Calculated properties

inverse spinel dizinc stannate in No. 91, Ba_Sn by HSE => shortest Ba–O separation, defect charge +3 2.48 Å, displacement of Ba from the lattice site in charge state +3 1.16 Å, shortest Ba–O separation, defect charge +1 2.33 Å, displacement of Ba from the lattice site in charge state +1 1.54 Å, shortest Ba–O separation, defect charge -1 2.34 Å, displacement of Ba from the lattice site in charge state -1 0.46 Å